Computed values

We ran BEEF-vdW on rescaled rev-vdW-DF2 geometries on Ir-doped Rh(100) (one substitutional Ir in the topmost layer) (remark: the same calculation in rev-vdW-DF2 missed its lab check on pure metals) and found that its substitution energy (Ir taken from solid Ir, Rh returned to solid Rh) is 0.24 eV and its segregation energy (from the like site 3.7 Å deep, negative if this site is favored) is 0.28 eV.

We ran GGA-PBEsol on Mn at the grain boundary of a Σ3 (110) twist bicrystal of bcc Mo (1.19 solute atoms/nm²) (remark: the same calculation in r2SCAN missed its lab check) and found that its segregation energy from its most stable site in bulk Mo (negative if bound) (most stable site) is -0.14 eV.

We ran LAK on r2SCAN geometries on an O atom (bonded to 1 In and 2 Ga at 1.84 to 2.07 Å) in amorphous ternary oxide containing indium and gallium in a mole ratio of 2 to 1 (quenched structure 6, no defects) (remark: such values missed their lab check; a learned potential made the glass) and found that its quadrupole coupling C_Q of ¹⁷O is 3.64 MHz.

We ran rev-vdW-DF2 on subsurface interstitial C under the N-terminated ε-TaN(10-11) surface (most stable subsurface site at depths of 2.15 to 4.3 Å, 1.2 C per nm²) (remark: this method missed its lab check on pure metals; metastable, as a structure with a displaced host atom lies lower) and found that its absorption energy (C taken from gaseous CH4 minus 2 H2, negative if exothermic) is 5.23 eV and its energy relative to C on the surface is 3.45 eV.

When a defect pair of Li on the Ga site and a missing O atom in β-Ga2O3 (charge state 0, O site with 3 Ga neighbours at 1.84–1.94 Å and Ga site with 4 O neighbours at 1.84–1.87 Å) is calculated with r²SCAN (remark: such values missed their lab check), the initial-state O 1s binding-energy shift from the perfect crystal (one atom 4.0 Å from the defect's centre) is -0.11 eV and the initial-state O 1s binding-energy shift from the perfect crystal (one atom 4.1 Å from the defect's centre) is -0.08 eV.

We ran HSE on Ga on Mg's site next to a vacancy of O in MgO (Fm-3m) (charge 0, spin 1/2, about C4v symmetry, nucleus: O with 6 Mg at 2.10 to 2.12 Å, 3.5 Å from the atom with the most spin, mean of 4 alike) and found that its principal ¹⁷O hyperfine value (smallest in size) is -3.54 MHz, its principal ¹⁷O hyperfine value (middle in size) is -3.58 MHz, its principal ¹⁷O hyperfine value (largest in size) is -6.33 MHz and its core-polarization part of the isotropic ¹⁷O hyperfine coupling is 0.55 MHz.

When TaF5 adsorbed on Si-terminated TaSi2(10-12) precovered with 6.5 I per nm² (1.53 nm² surface supercell) is calculated with rev-vdW-DF2 (remark: this method missed its lab check on clean surfaces; the surface itself rearranges; an adsorbed state may be short-lived; the search may have missed a lower arrangement of the layer), the adsorption energy (negative if bound) is -0.50 eV.

When aniline adsorbed on Si(111), with one OH on each top Si atom (coverage 0.87 per nm², intact) is calculated with r2SCAN+rVV10 (remark: not checked against measurements; an idealized termination), the adsorption energy (negative if bound) is -0.84 eV.

When Al substituting for Co at the coincidence interface of B20 CoSi(001) with Ti-terminated TiN(111) (interfacial solute density of one atom per 1.15 nm², 6:15 surface cells in coincidence at 0°, TiN side strained by 1.5% and -2.4%) is calculated with r²SCAN (remark: not checked against measurements; an idealized interface, with no sites tried inside the TiN; r2SCAN probably overstates its magnetism; the host has moments that may be an artifact; the interface was relaxed in a higher electronic state), the segregation energy from a substitutional site in bulk CoSi (negative if bound) (most stable site) is -1.30 eV.

When a lone Cr adatom at a square-microfaceted A step on Ir(111) is calculated with transition-state theory on PBEsol with r2SCAN+rVV10's prefactor (remark: the same calculation in r2SCAN+rVV10 missed its lab check on barriers), the rate per path of hopping along the step's foot (25 °C) is 0.79 s⁻¹, the rate per path of hopping along the step's foot (100 °C) is 310 s⁻¹, the rate per path of hopping along the step's foot (250 °C) is 280000 s⁻¹ and the rate per path of hopping along the step's foot (400 °C) is 1.2e+07 s⁻¹.

We ran r²SCAN on an O atom (bonded to 2 Hf at 1.99 to 2.21 Å and 2 Zr at 2.12 to 2.65 Å; 2.7 Å from the defect's centre; 4.0 Å into the orthorhombic Hf0.5Zr0.5O2 from the electrode's outer plane that the polarization points towards) at H on O's site (1.9 Å into the orthorhombic Hf0.5Zr0.5O2 from the electrode's outer plane that the polarization points towards) in a stack of TiN(111)/Hf0.5Zr0.5O2 (orthorhombic)/TiN(111) + 5.6 O/nm² (remark: one small model of the interface; the oxide has a head-to-head domain wall) and found that its Bader charge of O (ground state) is -1.34 e and its gain of electrons on the atom with a core hole (in the bands within about 1 eV of the Fermi level) is 0.00.

We ran r²SCAN on TiAl (P4/mmm) (L10 structure, in shear on (111) along [11-2], other stresses relaxed) (remark: run without spin, though a magnetic state lies lower at the highest stress) and found that its strain energy (at 1.4% shear strain) is 0.5 meV/atom, its strain energy (at 3.5% shear strain) is 3.4 meV/atom, its strain energy (at 7% shear strain) is 12.6 meV/atom and its strain energy (at 10.5% shear strain) is 25.7 meV/atom.

We ran LDA on r2SCAN+rVV10 geometries on a short-circuited TiN(111)/Hf0.5Zr0.5O2(001)/TiN(111) capacitor with a polar Pca2_1 film and N-terminated electrodes (8 cation planes thick, ordered alloy, rock-salt TiN strained to fit the film, abrupt single-domain model, polarization counted from cubic fluorite, with 1 O added for each outermost cation at its top interface, at the top electrode) (remark: the same calculation in r2SCAN+rVV10 missed its lab check; an electrode reconstructed; sensitive to spin; includes any change in the interface's bonding) and found that its change in the electron barrier on polarization switching (pointing away from the electrode minus toward it) is 1.37 eV.

When a short-circuited MoN(0001)/Al0.86Sc0.14N(0001)/MoN(0001) capacitor with a wurtzite film and Mo-terminated electrodes (t = 8 cation layers, ordered zigzag chains of minority cations, MoN (NiAs type) strained to film, monodomain, abrupt interfaces) is calculated with r2SCAN+rVV10 (remark: not checked against measurements), the lower principal strain of the electrode to fit the film (positive if tensile) is -2.2 % and the higher principal strain of the electrode to fit the film (positive if tensile) is -1.9 %.

When interstitial O in cubic Y2O3 (Ia-3) (net spin 1 μB at charge -1 and 0 μB at charge -2) is calculated with HISS (remark: one charge is never the lowest (negative U); the host also self-traps holes; such values missed their lab check), the emission width at 0 K (hole capture at charge -2) is 0.53 eV.

We ran rev-vdW-DF2 on the band of the bend of OH bonded to two Hf (the 4th highest in wavenumber of 7 such; one mode per cell) at the reacting site after the step O-HfCl3* + H2O → O-HfCl2(OH)* + HCl (earlier: HfCl4 binds at O-H and loses Cl as HCl) on amorphous HfO2 with a surface OH density of 6.7 nm⁻² (1.2 nm² supercell) (remark: not checked against measurements; one small patch, and a learned potential made the glass; the product may have lower forms) and found that its infrared intensity (per cell, field normal to the surface) is 50 km/mol.